First-principles data

When O-vacancy defect near the interface of an amorphous Al2O3 film on amorphous InGa3Zn2O8 (2.6 Å into the amorphous InGa3Zn2O8 from interface 1, total charge 0, reaction: the O vacancy + H2 → 2 H on its cations) is calculated with RPBE (remark: one path at one site in one model; not checked against measurements), the forward reaction barrier is 1.13 eV, the reverse reaction barrier is 0.94 eV and the ΔE_rxn is 0.19 eV.

We ran r²SCAN + Boltzmann transport on hexagonal VB2 (remark: this method missed its lab check) and found that its a-axis phonon-limited resistivity at 673 K is 26.1 micro-ohm cm, its phonon-limited electrical resistivity along c at 673 K is 18.9 micro-ohm cm and its phonon-limited electrical resistivity at 673 K, averaged over directions is 23.2 micro-ohm cm.